compound & space group & case & theory & result \\
\hline
rhombohedral ZnS$_{2}$C$_{2}$O$_{6}$F$_{6}$ & R$\bar{3}$, no. 148 & ultrathin sheet, 1 layer thick & rVV10 & ionization energy 7.79 eV \\
monoclinic NiPd$_{2}$Pt$_{2}$Fe$_{4}$ (100) surface & C2/m, no. 12 & slab thickness = 21.5 Å & DFT-PBEsol & work function 4.59 eV \\